Q: What does RPBE ΔSCF on r2SCAN+rVV10 geometries give for a surface Ta atom (bonded to 10 Ta, and to Si of the adsorbate; level with the adsorbate-free surface's top heavy atom) beside the adsorbed product of the step SiH4 → SiH3* + H* on clean Ta(110) surface (coverage 0.81 per nm²) (remark: its lab check passed, but had no case like this; the product may have lower forms)?
A: The binding energy of the Ta 4f7/2 photoemission line (zero at the Fermi level, calibrated using one measured line) is 21.79 eV and the Ta 4f7/2 binding energy shift relative to the substrate peak is 0.22 eV.

Task: estimate the RPBE ΔSCF on r2SCAN+rVV10 geometries result for a surface Ta atom (bonded to 4 N, and to O and C of the adsorbate; 0.5 Å below the adsorbate-free surface's top heavy atom; one of 2 alike) beside intact adsorbed CO2 on clean c-TaN(100) with a distorted structure (coverage 0.65 per nm²) (remark: its lab check passed, but had no case like this; the thin slab distorts; the surface is metastable, as it has a lower form; the slab is probably too thin, so it may be 0.4 eV off; its calibration, in a metal, may not carry over; a bond of the surface opens).
Answer: binding energy of the Ta 4f7/2 photoemission line (zero at the Fermi level, calibrated using one measured line) 23.69 eV

Task: estimate the HSE06 ΔSCF on r2SCAN+rVV10 geometries result for a Ta atom (bonded to 5 N, and to O of the surface) of intact adsorbed Ta(NMe2)5 on bare m-HfO2(-111) surface (coverage 0.76 per nm²) (remark: its lab check passed, but had no case like this; partly dissociated, with a bond stretched by over 18%; its calibration, in a metal, may not carry over; less sure for a transition metal in a compound).
Answer: Ta 4f7/2 binding energy (referenced to the vacuum level of the adsorbate-free surface, calibrated to one measured line) 30.38 eV